Computed values

When the gas-phase dissociative ionization e⁻ + MoCpCl(CO) → MoCpCl⁺ + CO + 2 e⁻ is calculated with ωB97M-V//ωB97X-D3(BJ) (remark: not checked against measurements), the E_th (thermochemical, 0 K) is 7.90 eV.
When the gas-phase dissociative electron attachment e⁻ + GeClBr → GeBr⁻ + Cl is calculated with r²SCAN-D4//ωB97X-D3(BJ) (remark: not checked against measurements), the E_th (thermochemical, 0 K) is 2.60 eV.